DFT results

## amorphous HfO2 surface with an OH density of 6.7 nm⁻², HfCl4 adsorbed on a full inhibitor layer of benzoic acid (bound by PhCOOH + OH* → C7H5O2* + H2O; 5.0 per nm²), supercell area of 1.19 nm²
transition-state theory on HSE06-D3(BJ)//r2SCAN+rVV10 results
remark: not checked against measurements; one patch of a glass that a learned potential made; with estimated vibrations
log10 of the molecular desorption rate constant in s⁻¹ at 150 °C: 11.4
log10 of the molecular desorption rate constant in s⁻¹ at 250 °C: 12.4
log10 of the molecular desorption rate constant in s⁻¹ at 350 °C: 13.0

## Ru (0001), bare, dicarbonyl(cyclopentadienyl)cobalt adsorbed on a full inhibitor layer of acetic acid (bound by AcOH → C2H3O2* + ½ H2; 7.6 per nm²), supercell area of 1.57 nm²
transition-state theory on optB88-vdW//r2SCAN+rVV10 results
remark: not checked against measurements; with estimated vibrations
log10 of the molecular desorption rate constant in s⁻¹ at 150 °C: 11.8
log10 of the molecular desorption rate constant in s⁻¹ at 250 °C: 12.8

## amorphous SiO2 with a methylated surface, used as a model of SiOCH, having 2.8 Si-CH3 and 1.4 OH per square nanometer, N2H4 adsorbed on a full inhibitor layer of acetic acid (bound by AcOH + OH* → C2H3O2* + H2O; 0.7 per nm²), supercell area of 1.45 nm²
transition-state theory on rev-vdW-DF2//r2SCAN+rVV10 results
remark: r2SCAN+rVV10 missed its lab check on layers' densities and losses; one patch of a glass that a learned potential made; the slab may have a lower form
log10 of the molecular desorption rate constant in s⁻¹ at 150 °C: 12.4

## amorphous WO3 with 4.1 OH per nm² (a model of tungsten's native oxide), carrying the product of O-H* + Ru(cymene)(chd) → O-Ru(chd)(cymene·H)*, H2 adsorbed, supercell area of 1.46 nm²
transition-state theory on HSE06-D3(BJ)//r2SCAN+rVV10 results
remark: not checked against measurements; one patch of a glass that a learned potential made
log10 of the molecular desorption rate constant in s⁻¹ at 150 °C: 12.1
log10 of the molecular desorption rate constant in s⁻¹ at 250 °C: 12.1
log10 of the molecular desorption rate constant in s⁻¹ at 350 °C: 12.1
log10 of the molecular desorption rate constant in s⁻¹ at 450 °C: 12.0

## AlN(0001), with NH2 on three in four of the top Al atoms and NH3 on the rest, carrying the product of N-H* + Ru(acac)3 → N-Ru(acac)2* + Hacac, H2 adsorbed, supercell area of 1.00 nm²
transition-state theory on optB88-vdW//r2SCAN+rVV10 results
remark: not checked against measurements; the polar slab has an unscreened field; the precursor's own reaction is doubtful
log10 of the molecular desorption rate constant in s⁻¹ at 150 °C: 12.9
log10 of the molecular desorption rate constant in s⁻¹ at 250 °C: 13.0
log10 of the molecular desorption rate constant in s⁻¹ at 350 °C: 13.1
log10 of the molecular desorption rate constant in s⁻¹ at 450 °C: 13.1

## W (110), bare, triisobutylaluminium adsorbed on a full inhibitor layer of butanethiol (bound by BuSH → C4H9S* + ½ H2; 6.1 per nm²), less one molecule per cell,, supercell area of 1.48 nm²
transition-state theory on optB88-vdW//r2SCAN+rVV10 results
remark: not checked against measurements; the reference layer relaxed to a lower form; with estimated vibrations
log10 of the molecular desorption rate constant in s⁻¹ at 150 °C: 8.7
log10 of the molecular desorption rate constant in s⁻¹ at 250 °C: 10.8
log10 of the molecular desorption rate constant in s⁻¹ at 350 °C: 12.1

## a-TiO2 (4.1 OH/nm²) bearing O-MoOCl3* from O-H* + MoOCl4 → O-MoOCl3* + HCl, H2 adsorbed, supercell area of 1.46 nm²
transition-state theory on rev-vdW-DF2//r2SCAN+rVV10 results
remark: not checked against measurements; one patch of a glass that a learned potential made
log10 of the molecular desorption rate constant in s⁻¹ at 150 °C: 12.8
log10 of the molecular desorption rate constant in s⁻¹ at 250 °C: 12.8
log10 of the molecular desorption rate constant in s⁻¹ at 350 °C: 12.7
log10 of the molecular desorption rate constant in s⁻¹ at 450 °C: 12.6

## amorphous Al2O3 surface with an OH density of 7.2 nm⁻², GaCl3 adsorbed on a full inhibitor layer of aniline (bound by aniline + OH* → C6H6N* + H2O; 4.5 per nm²), supercell area of 1.11 nm²
transition-state theory on optB88-vdW//r2SCAN+rVV10 results
remark: not checked against measurements; one patch of a glass that a learned potential made; the slab has a lower form; with estimated vibrations
log10 of the molecular desorption rate constant in s⁻¹ at 150 °C: 12.4

## (110)-oriented silicon terminated with one hydrogen per topmost surface atom, GeCl4 adsorbed, supercell area of 1.25 nm²
transition-state theory on optB88-vdW//r2SCAN+rVV10 results
remark: not checked against measurements
log10 of the molecular desorption rate constant in s⁻¹ at 150 °C: 11.9
log10 of the molecular desorption rate constant in s⁻¹ at 250 °C: 12.6

## Cu (111), bare, HfCl4 adsorbed on a full inhibitor layer of phenol (bound by phenol → C6H5O* + ½ H2; 4.7 per nm²), supercell area of 1.48 nm²
transition-state theory on optB88-vdW//r2SCAN+rVV10 results
remark: not checked against measurements; with estimated vibrations
log10 of the molecular desorption rate constant in s⁻¹ at 150 °C: 11.6
log10 of the molecular desorption rate constant in s⁻¹ at 250 °C: 12.5

## Mo (110), bare, inhibitor layer of 1-hexene (bound by BuCHCH2 → BuCHCH2*), surface cell area 1.54 nm², 0.7 molecules nm⁻²
transition-state theory on r2SCAN+rVV10 results
remark: this method missed its lab check on layers' densities and losses; another form of the layer is likelier
log10 of the molecular desorption rate constant in s⁻¹ at 150 °C: -10.2
log10 of the molecular desorption rate constant in s⁻¹ at 250 °C: -4.6
log10 of the molecular desorption rate constant in s⁻¹ at 350 °C: -0.8
log10 of the molecular desorption rate constant in s⁻¹ at 450 °C: 1.9

## 4H-SiC(0001) surface with each outermost Si atom capped by a single H, tetrakis(tert-butoxo)hafnium adsorbed, supercell area of 1.56 nm²
transition-state theory on ωB97M-V//r2SCAN+rVV10 results
remark: not checked against measurements; on the hexagonally stacked one of this polytype's two terraces
log10 of the molecular desorption rate constant in s⁻¹ at 150 °C: 9.5
log10 of the molecular desorption rate constant in s⁻¹ at 250 °C: 11.3
log10 of the molecular desorption rate constant in s⁻¹ at 350 °C: 12.5

## bare Co(0001), tetrakis(dimethylamido)hafnium adsorbed on a full inhibitor layer of butylphosphonic acid (bound by BuPO3H2 → PC4H10O3* + ½ H2; 5.4 per nm²), 1.47 nm² cell
transition-state theory on optB88-vdW//r2SCAN+rVV10 results
remark: not checked against measurements; with estimated vibrations
log10 of the molecular desorption rate constant in s⁻¹ at 150 °C: 11.2
log10 of the molecular desorption rate constant in s⁻¹ at 250 °C: 12.7

## Cu2O(100) with 5.6 bridging OH per nm² (a model of copper's native oxide), carrying the product of Mo(C6H6)2 → C12H11Mo* + H* (by C-H scission), H2 adsorbed, 1.43 nm² cell
transition-state theory on r2SCAN+rVV10 results
remark: not checked against measurements; the precursor's own reaction is doubtful
log10 of the molecular desorption rate constant in s⁻¹ at 350 °C: 13.1
log10 of the molecular desorption rate constant in s⁻¹ at 450 °C: 13.1

## Si0.5Ge0.5(100) with OH on each dimer's Si and H on its Ge, on alternate sides of the row, tricarbonyl(trimethylenemethane)ruthenium adsorbed on a full inhibitor layer of (dimethylamino)trimethylsilane (bound by SiMe3(NMe2) + H* → SiC3H9* + C2H7N; 3.3 per nm²), less one molecule per cell,, supercell area of 1.22 nm²
transition-state theory on optB88-vdW//r2SCAN+rVV10 results
remark: not checked against measurements; one random arrangement of the alloy; with estimated vibrations
log10 of the molecular desorption rate constant in s⁻¹ at 150 °C: 10.0
log10 of the molecular desorption rate constant in s⁻¹ at 250 °C: 11.5
log10 of the molecular desorption rate constant in s⁻¹ at 350 °C: 12.5

## amorphous Ta2O5 with 4.7 OH per nm², carrying the product of Ru(chd)(CO)3 → Ru(chd)(CO)2* + CO, H2 adsorbed, 1.27 nm² cell
transition-state theory on rev-vdW-DF2//r2SCAN+rVV10 results
remark: not checked against measurements; one patch of a glass that a learned potential made; the precursor's own reaction is doubtful; the slab has a lower form
log10 of the molecular desorption rate constant in s⁻¹ at 150 °C: 12.8
log10 of the molecular desorption rate constant in s⁻¹ at 250 °C: 12.8
log10 of the molecular desorption rate constant in s⁻¹ at 350 °C: 12.7
log10 of the molecular desorption rate constant in s⁻¹ at 450 °C: 12.7

## bare TiN(100), TiI4 adsorbed on a full inhibitor layer of aniline (bound by aniline → C6H6N* + ½ H2; 4.5 per nm²), 1.78 nm² cell
transition-state theory on optB88-vdW//r2SCAN+rVV10 results
remark: not checked against measurements; with estimated vibrations
log10 of the molecular desorption rate constant in s⁻¹ at 250 °C: 12.6